* amorphous In-Ga-Zn oxide (In:Ga:Zn = 4:1:1), H atom (of a hydroxyl; nearest O at 0.972 and 2.04 Å; its O has In at 2.09 Å (which has 5 O), In at 2.28 Å (6 O), In at 2.41 Å (6 O)) at interstitial H (charge +1; as a hydroxyl; nearest metals In at 2.5 Å, In at 2.5 Å, In at 2.8 Å, In at 3.0 Å and In at 3.3 Å): r²SCAN (remark: such values missed their lab check, which had only other elements; a learned potential made the glass) ²H quadrupole coupling C_Q (eQV_zz/h) 0.281 MHz, η_Q 0.04
* non-crystalline In–Ga–Zn oxide with [In]:[Ga]:[Zn] = 3:1:1, H atom (neighbours In at 1.86 Å (which has 5 O), Ga at 2.04 Å (4 O), In at 2.11 Å (6 O); nearest O at 2.35 and 2.38 Å) at an O vacancy with one H 2.8 Å away (charge -1; as H on metal; the missing O was bonded to 3 In; the metals nearest to the vacant site are In at 1.6 Å, In at 1.8 Å, In at 2.3 Å, In at 3.2 Å and Ga at 3.6 Å): r²SCAN (remark: such values missed their lab check, which had only other elements; a learned potential made the glass; it may ionize in a larger cell; metals trap two of the electrons, and in HSE06 such forms are almost never as stable as charge +1; the sign means little, as η is near 1) ²H quadrupole coupling C_Q (eQV_zz/h) -0.027 MHz, η_Q 0.99